First-principles data

orthorhombic LuGaO3 [Imma, orthorhombic], in the LaGaO3 lattice by r²SCAN => calculated lowest direct bandgap 3.334 eV
L12 VPd3, ++−− spin pattern by r²SCAN => electronic density of states near the Fermi level (within about 0.4 eV) 0.907 states/eV per atom, highest spin moment of any atom 1.693 μB, energy with respect to the calculation started from parallel spins 19.97 meV per V atom
TiAl2 [Cmmm], +2.25% shear strain between [001] and [010] by r²SCAN => optical reflectivity at a wavelength of 589 nm 56.07 %, refractive index at a wavelength of 589 nm 3.224, imaginary part of the refractive index at 589 nm 3.393, refractive index at a wavelength of 193 nm 1.480, imaginary part of the refractive index at 193 nm 3.115
orthorhombic BaCu3O4 [Cmmm, orthorhombic] by GGA-PBEsol => electronic density of states near the Fermi level (within about 0.2 eV) 0.357 states/eV per atom, spin polarisation in the vicinity of the Fermi level 0.51 %, highest spin moment of any atom 0.116 μB
rhombohedral BaCoZnAl [R3m, rhombohedral], (11-20) in-plane biaxial strain of +3% by r²SCAN (remark: doubtful) => energy difference ΔE with respect to the unstrained lattice 13.30 meV/atom
Mn2N [P-31m] by GGA-PBEsol (remark: without LO-TO splitting) => top zone-centre optical mode 626 1/cm
orthorhombic CaLaIrZn [Amm2, orthorhombic], -2.25% axial strain in the [001] direction by HSEsol+SOC => volume 23.9 Å³/atom
cubic CoCuBi [F-43m, cubic] by r2SCAN+rVV10 => electronic density of states near the Fermi level (within about 0.2 eV) 1.139 states/eV per atom, ⟨vF⟩ 3.131 10⁵ m/s, spin polarisation in the vicinity of the Fermi level -65.17 %, highest spin moment of any atom 1.666 μB